O vacancy with added F near the SiO₂/GaN(1-100) interface, 0.7 angstroms inside the SiO₂ (amorphous) from interface 1
functional: r2SCAN
remark: one site in one model; shallow levels aren't counted
thermodynamically stable charge state for all Fermi levels in the GaN gap: 1 e

three-N-backbonded Si dangling bond plus NH₂ near the interface between Si₃N₄ and the polar faces of GaN, amorphous Si₃N₄ on GaN(000-1) (N face), interface no. 2, 5.1 Å from the interface into the Si₃N₄
functional: HSE06
remark: one site in one model; shallow levels aren't counted; a lower structure may be missing
thermodynamically stable charge state for all Fermi levels in the GaN gap: 0.00 e